formula; system; functional; remark; smallest eigenvalue of the on-site force-constant matrix of Be [eV/Å²]; Be self-force constant in the principal direction of intermediate stiffness [eV/Å²]; largest eigenvalue of the on-site force-constant matrix of Be [eV/Å²]
4H-carborundum; Be_C defect, polytype 4H, site C(k), defect charge +4, Be off-site after relaxation, similar to interstitial + adjacent vacancy; DFT-PBEsol; from a small supercell, whose images affect the defect strongly; 8.4; 12.7; 12.8